Calculated properties

r2SCAN+D3(BJ) predicts that In2 Te5 (space group C2/m, #12) (uniaxial strain ∥ [010]: +2.25%, transverse dimensions constant) has an E_strain of 3.176 meV/atom and a σ_uniaxial (tensile > 0) of 1.273 GPa.